DFT (r2SCAN) gives PbOs2O6 [No. 38] a maximum local magnetic moment of 0.89 μ_B, a saturation magnetic polarisation Js of 0.00 T and a ferromagnetic stabilization energy relative to the lowest competing magnetic order of -137.3 meV per magnetic atom.